First-principles data

DFT (r2SCAN) run on Tm2Fe2Si2C (space group C2/m) (remark: With all its spins parallel, the crystal lies 23 meV per spin above this order in r2SCAN, which is far less than in the model. So its spins don't follow the model, and none of these values can be relied on) finished: paramagnetic Curie temperature θp with 4f moments omitted = -642 K
DFT (r2SCAN) run on double perovskite LiPr2OsO6 finished: paramagnetic Curie temperature θp with 4f moments omitted = -123 K